First-principles data

Formula & Space group & Case & Method & Remark & Result \\
\hline
benitoite-type BaSi4O9 & - & Nb-for-Si substitution (NbSi) (6-fold site), 1 of 8 replaced & r2SCAN-L & - & net spin magnetisation per cell 1 μ_B; maximum local spin moment 0.784 μ_B \\
orthorhombic O3 Se1 Zn1 & No. 62 & P-for-O substitution (PO) (1-fold site), 4.17% P-doped & DFT-r2SCAN & - & net spin magnetisation per cell 1 μ_B; maximum local spin moment 0.418 μ_B \\
rhombohedral La1 Se2 Tl1 & No. 166 & neutral Se antisite on the Tl site (SeTl), 28-atom supercell & DFT-PBEsol & - & net spin magnetisation per cell 3 μ_B \\
WO3 & Pm-3m & Au substituting for W, 1 in 8 & MS-B86bl & doubtful & net spin magnetisation per cell 0.329 μ_B; maximum local spin moment 0.022 μ_B \\
monoclinic ordered Ga0.4Al0.6N & No. 12 & C-for-N substitution (CN) (site 2 of 3), 1 of 20 replaced & mBJ & - & net spin magnetisation per cell 1 μ_B; maximum local spin moment 0.296 μ_B \\
tetragonal Cs1 Cu1 K4 O2 Se1 & No. 123 & Zn-for-Cu substitution (ZnCu), 1 of 4 replaced & DFT-r2SCAN & doubtful: the moment doesn't fit the electron count, so bands are partly filled on this k-mesh & net spin magnetisation per cell 0.754 μ_B; maximum local spin moment 0.034 μ_B \\
F7 In3 Se1 & - & neutral vacancy on the F sublattice (VF) (site 1 of 3) in a sheet, 33-atom supercell & DFT-PBEsol & doubtful & net spin magnetisation per cell 0.500 μ_B; maximum local spin moment 0.029 μ_B \\
Li4Sr3Ge2N6 & C2/m & neutral Ge vacancy, 45-atom cell & rev-vdW-DF2 & doubtful: the moment doesn't fit the electron count, so bands are partly filled on this k-mesh & net spin magnetisation per cell 3.843 μ_B; maximum local spin moment 0.642 μ_B \\